HSE06 (our DFT code) run on O₂ on O-covered Zr(0001) (θ_O = 1/2 ML) finished: O2 dissociation barrier = 0.00 eV, O2 dissociative adsorption energy = -11.12 eV, work function before O2 arrives = 4.05 eV
the mean of r2SCAN and BEEF-vdW run on O₂ on bare Pt_ML/Ir(111) finished: O2 dissociation barrier = 0.64 eV, O2 dissociative adsorption energy = -1.05 eV, work function before O2 arrives = 5.66 eV
r2SCAN (our DFT code) run on O₂ on O-covered W(110) (θ_O = 1/4 ML) finished: O2 dissociation barrier = 0.00 eV, O2 dissociative adsorption energy = -8.36 eV, work function before O2 arrives = 4.81 eV
BEEF-vdW (VASP, free layers: 2, k points: 12, layers: 4) run on O₂ on bare Mo_ML/W(110) finished: O2 dissociation barrier = 0.00 eV, O2 dissociative adsorption energy = -7.86 eV, work function before O2 arrives = 4.74 eV
the mean of r2SCAN and BEEF-vdW run on O₂ on O-covered Ti(0001) (θ_O = 1/2 ML) finished: O2 dissociation barrier = 0.00 eV, O2 dissociative adsorption energy = -10.49 eV, work function before O2 arrives = 4.68 eV
BEEF-vdW (VASP, free layers: 2, k points: 12, layers: 4) run on O₂ on O-covered Ta(110) (θ_O = 1/2 ML) finished: O2 dissociation barrier = 0.00 eV, O2 dissociative adsorption energy = -8.14 eV, work function before O2 arrives = 5.09 eV
r2SCAN (our DFT code) run on O₂ on O-covered Mo(110) (θ_O = 1/4 ML) finished: O2 dissociation barrier = 0.00 eV, O2 dissociative adsorption energy = -7.78 eV, work function before O2 arrives = 4.80 eV